{"compound": "BiRu₃Hf₃As₂", "space_group": "P3, #143", "method": "MACE-MPA-0 (machine-learned potential)", "remark": "without LO-TO splitting", "highest-frequency Γ mode without LO–TO splitting [cm^-1]": 233}